Calculated properties

monoclinic GaS (C2/m) by r²SCAN+rVV10 => E_f -0.74 eV/atom; vs expt.: GaS (P63/mmc): formation enthalpy = -194.1 kJ/mol (298 K)
cubic LaGaO₃ by DFT-HSE06 => E_f -2.75 eV/atom
hexagonal La₂In₂Bi (P6₃/mmc) by r²SCAN+rVV10 => E_f -0.82 eV/atom
Na3TaSeS3 (R3m) by DFT-r2SCAN => E_f -1.29 eV/atom